DFT results

orthorhombic ZrMg₂SiO₆ [Pmm2, No. 25] / LDA / effective mass of electrons: 0.41 m0
monoclinic Ge₄S₂SeTe [Pm, No. 6] / LDA / effective mass of electrons: 0.23 m0
A-type Y2O3 [P-3m1], -0.5% biaxial strain in the (0001) plane / PBEsol / effective mass of electrons: 0.77 m0
CuP2 [P21/c], +1.5% shear strain between [010] and [001] / LDA (remark: doubtful) / effective mass of electrons: 0.36 m0
chalcopyrite NaPN₂, under biaxial strain of -1.6% in the (001) plane / PBEsol / effective mass of electrons: 0.77 m0
trigonal Mo₂SSe₂Te [P3m1, No. 156], under biaxial strain of +0.75% in the (0001) plane / rSCAN / effective mass of electrons: 0.60 m0
monoclinic InGaY₂N₄ [Cm, No. 8] / PBE / effective mass of electrons: 0.14 m0
orthorhombic Hg₄PbS₅ [Imm2, No. 44], +2% (100) biaxial strain, out-of-plane dimension fixed / PBE / effective mass of electrons: 0.56 m0
MgCd3Zn2S6 [P3m1], +2% biaxial strain in the (0001) plane / GLLB-SC / effective mass of electrons: 0.20 m0
monoclinic HfGeSi₂O₈ [P2/m, No. 10] / PBE / effective mass of electrons: 0.56 m0
ZnHfO3 [R3c] / PBEsol / effective mass of electrons: 0.39 m0
ZnSnO3 [R32] / SCAN / effective mass of electrons: 0.20 m0
rhombohedral Ta₂LiRbO₆ [R3m, No. 160] / PBE / effective mass of electrons: 0.70 m0
InAlPAs [Pm] / r2SCAN (remark: doubtful) / effective mass of electrons: 0.13 m0
LaBiAl2O6 [P-3m1] / PBE / effective mass of electrons: 0.47 m0
trigonal Ga₂InScO₆ [P3m1, No. 156] / mBJ / effective mass of electrons: 0.36 m0
rhombohedral TiSiC₂ [R3m, No. 160] / LDA (VWN) (remark: doubtful) / effective mass of electrons: 0.79 m0
orthorhombic GeSc₂SeTe₃ [Imm2, No. 44], under biaxial strain of +1.5% in the (100) plane / PBE / effective mass of electrons: 0.48 m0
rhombohedral Al₂ScYO₆ [R3, No. 146] / LDA / effective mass of electrons: 0.72 m0
trigonal Al₃Ga₃P₂As₄ [P3m1, No. 156] / GLLB-SC (remark: doubtful) / effective mass of electrons: 0.13 m0
Ga8P5As3 [Pm] / PBEsol / effective mass of electrons: 0.15 m0
pyrochlore Y₂Ge₂O₇ / LAK / effective mass of electrons: 0.35 m0
rhombohedral AlGa₂ScO₆ [R3, No. 146] / revPBE / effective mass of electrons: 0.37 m0
I-AuBr [I41/amd], +1.5% biaxial strain in the (001) plane / PBE+D3(BJ) (remark: doubtful) / effective mass of electrons: 0.67 m0